First-principles data

| Compound | Space group | Functional | Remark | Result |
|---|---|---|---|---|
| SrGa2S2Se2 | Cccm | r²SCAN | - | lowest q = 0 optical phonon frequency ν_opt (minus sign if imaginary) 52.85 cm-1; directionally averaged lattice thermal conductivity κL at 300 K 2.660 W/(m·K); average κL at 300 K (isotopically pure) 2.698 W/(m·K) |
| SrAg2GaZn | Imm2 | HSE06 | - | theoretical band gap 0.0 eV |
| V2Al2Zn | P-1 | PET-OMat-S (machine-learned potential) | - | highest Gamma-point phonon wavenumber of the calculated cell 331.9 cm-1 |
| CaIn2S4 | Fd-3m | LDA | doubtful: it includes the strain energy of another functional's geometry | formation energy per atom -1.1 eV atom⁻¹ |
| Hg4Br3Cl3I2 | Fmm2 | HSE06+D3(BJ) | - | highest Gamma-point phonon wavenumber of the calculated cell 240.2 cm-1 |
| SrPdH6 | R-3m | HSE06 | - | theoretical smallest direct gap 3.478 eV |
| Ga4GeO4 | I-4 | r²SCAN | - | calculated density 4.913 g/cc; mean nearest-neighbour distance 1.960 Å; a 7.436 Å; cell parameter along the c axis 5.079 Å; Ge-site bond length averaged over the 4 nearest neighbours 2.328 Å |
| Sc2InAl2N5 | R3m | r2SCAN+D3(BJ) | - | average volume per atom 10 Å³/atom |